r²SCAN predicts that the (10-10) surface of Zr3NiRuRhIn3 [P-6] (no spin) has a surface energy γ of 1.58 J m⁻².

r2SCAN+rVV10 predicts that the (11-2) surface of Ca2(O2)F2 [C2/m] has a surface energy γ of 0.83 J m⁻².

r²SCAN gives Dy12Pb4B3C(1 1 0) [Im-3m] a surface energy γ of 1.30 J m⁻².

r²SCAN predicts that the (10-10) surface of ScHf2N3 [P63mc] has a surface energy γ of 2.02 J m⁻².

r²SCAN predicts that ordered Hf0.25Ti0.75(0001) [P63/mmc] has a surface energy γ of 2.11 J m⁻².

GGA-PBEsol predicts that the (10-14) surface of Zr2NbC3 [P63/mmc] has a surface energy γ of 2.54 J m⁻².

r²SCAN predicts that antiperovskite Sc3InN(1 1 1) [Pm-3m] has a surface energy γ of 1.80 J m⁻².

GGA-PBEsol predicts that Hf4CdGaC2(0001) [P-6m2] has a surface energy γ of 1.55 J m⁻².

r²SCAN gives the (101) surface of LiRhGeO4 [Imma] a surface energy γ of 1.27 J m⁻².

r²SCAN gives the (210) surface of rock-salt LaN [Fm-3m] a surface energy γ of 0.87 J m⁻².

r²SCAN gives ordered Hf0.5Zr0.5O2(1 1 1) [P21] (remark: may be polar) a surface energy γ of 1.59 J m⁻².

r²SCAN gives the (0001) surface of YThO2N [P3m1] (remark: may be polar) a surface energy γ of 0.99 J m⁻².